Simulation summary

[PBEsol] In diffusion along the coincidence interface of Ru(0001) with Ti-terminated TiN(111), 16:13 coincidence cell, rotation angle 13.9°, TiN strained by 0.3% and 0.3% (remark: the same calculation in r2SCAN missed its lab check; an idealized interface): substitutional In energy relative to the most stable In site there = 0.00 eV, E(In_Ru + V_Ru pair) − E(most stable In state there) = 1.46 eV